NiPt2O6 (space group No. 162), temperature: 600 K by r2SCAN+U => median speed (heat carriers along the best direction) 1.9 km/s, median lifetime (heat carriers along the best direction) 9.5 ps
K2GeAs2 (space group No. 72), temperature: 300 K by r2SCAN+rVV10 => median speed (heat carriers along the best direction) 2.2 km/s, median lifetime (heat carriers along the best direction) 6.2 ps
SnTeSe4 (space group No. 10), temperature: 600 K by r2SCAN+rVV10 => median speed (heat carriers along the best direction) 1.7 km/s, median lifetime (heat carriers along the best direction) 6.0 ps
SbSiTe3 (space group No. 148), temperature: 600 K by r2SCAN+rVV10 => median speed (heat carriers along the worst direction) 0.94 km/s, median lifetime (heat carriers along the worst direction) 23 ps
divanadium carbide (space group No. 164), temperature: 300 K by r2SCAN => median speed (heat carriers along the best direction) 3.1 km/s, median lifetime (heat carriers along the best direction) 28 ps
RbCr3S3 (space group No. 176), temperature: 600 K by r2SCAN => median speed (heat carriers along the best direction) 2.1 km/s, median lifetime (heat carriers along the best direction) 1.6 ps
alpha-LiSiON, temperature: 600 K by r2SCAN => median speed (heat carriers along the best direction) 4.0 km/s, median lifetime (heat carriers along the best direction) 3.8 ps
CaPtIrO6 (space group No. 163), temperature: 300 K by r2SCAN => median speed (heat carriers along the best direction) 2.1 km/s, median lifetime (heat carriers along the best direction) 15 ps